Computed values

We ran optB88-vdW//rev-vdW-DF2 on CH₃C(CH₂)CH₂ on Mo(321) (remark: the same calculation in rev-vdW-DF2 missed its lab check) and found that its formation energy referenced to gas-phase CH₄ and H₂ is 1.49 eV. We ran HSE06 (relaxed in HSE06) on oxygen interstitial defect in amorphous In-Ga-Zn oxide of metal composition In:Ga:Zn = 4:2:3 (at a site where it rests at charge 0 as a peroxide ion, with O bonded to In at 2.12 Å, In at 2.20 Å, In at 2.55 Å, and O bonded to Zn at 1.94 Å, In at 2.18 Å, Ga at 2.23 Å, Fermi level at the conduction band minimum, against ½O2) (remark: a learned potential made the glass; not checked against measurements, and a related check on crystals missed; one site in one model; includes a lasting rearrangement of the glass) and found that its E^f (q = -1) is 0.45 eV and its E^f (q = -2) is -0.84 eV. When SiFI₂ on Co/Si-terminated CoSi(100) is calculated with r2SCAN+rVV10//rev-vdW-DF2 (remark: the same calculation in rev-vdW-DF2 missed its lab check; some starts fell apart, so it may be short-lived; the slab's lower magnetic state isn't used), the E_form using HF, SiH₄, HI and H₂ gases as references is -5.20 eV. We ran RPBE//rev-vdW-DF2 on CH3CH(CH3)NCCHNC(CH)CH3 adsorbed on Al/Co-terminated CoAl(110) (remark: the same calculation in rev-vdW-DF2 missed its lab check; the program warned about an electronic state) and found that its formation energy taking CH₄(g), NH₃(g) and H₂(g) as reference states is 9.91 eV.